Within r2SCAN+rVV10, the etch step (*N)3SiF + CH3F(g) → (*N)2SiF2 + *N(CH3) (CH3F breaking the Si-N back bond) on amorphous Si3N4 surface with 4.3 F/nm² and 4.3 NH/nm² (reacting Si: initial d(Si-F) = 1.58 Å, d(Si-N) = 1.73, 1.77, 1.80 Å, 1.80 Å bond broken, 1.16 nm² supercell) (remark: its edge-sharing tetrahedra may be unusually reactive; one patch of a glass that a learned potential made; one site of one small amorphous model; the surface is metastable, as it has a lower form) is found to have an outward supercell dipole with surface-bound products minus that of the starting surface of -0.01 e Å.
Within r2SCAN+rVV10, the etch step (*Ge)2GeCl2 + HCl(g) → (*Ge)GeCl3 + *GeH (HCl breaking the Ge-Ge back bond; once the site has reacted with 1 HCl) on H-terminated Ge(111) (one H per surface Ge atom) (1.25 nm² slab model) is found to have an out-of-plane dipole change per cell at the transition state (relative to the surface before reaction, positive outwards) of -0.11 e Å, a Hirshfeld charge of the reacting Cl in the TS of -0.05 e, a Hirshfeld charge of the reacting H in the TS of 0.00 e and an outward supercell dipole with surface-bound products minus that of the starting surface of -0.13 e Å.
Within r2SCAN+rVV10, the reaction O-H* + AlMe2Cl → O-AlMe2* + HCl (first ligand exchange) on hydroxylated α-Al2O3 (0001) with a bridging OH density of 15.3 nm⁻² (lateral cell size 1.37 nm²) (remark: the saddle may be that of another motion) is found to have a surface-normal dipole of the simulation cell at the TS minus that of the surface before reaction (positive outwards) of -0.87 e Å.
Within r2SCAN+rVV10, the etch step Cl2(g) → Cl (on a further Si) + Cl (on a further Si), with the surface's Si-Si and Si-Si parted, and Si-F formed (the first reaction of Cl2 near the Si-Si back bond of (*Si)SiF3; once the site has reacted with 2 F2) on F-terminated Si(111) (one F per surface Si atom) (1.15 nm² slab model) (remark: an adsorbed atom starts beneath the surface) is found to have an out-of-plane dipole change per cell at the transition state (relative to the surface before reaction, positive outwards) of -0.28 e Å and a Hirshfeld charge of the reacting Si in the TS of 0.08 e.
The etch step (*O)3SiF + HF(g) → (*O)2SiF2 + *OH (HF breaking the Si-O back bond, with a neighbouring group of the surface as the proton's relay) on α-quartz SiO2 (10-10) slab, vicinal silanol coverage 7.6 nm⁻² (1.31 nm² slab model) was studied in r2SCAN+rVV10, where its outward supercell dipole with surface-bound products minus that of the starting surface equals -0.16 e Å.
The reaction Br* + H* → HBr(g) (recombinative desorption) at facing atoms of two dimer rows (Si-Br and Ge-H) on (001)-oriented Si with an otherwise H-saturated 2×1 surface reconstruction (lateral cell size 2.36 nm²) was studied in r2SCAN+rVV10, where its reaction-induced change in the cell's outward surface dipole, with any gaseous byproduct removed, relative to the surface before the step equals 0.11 e Å.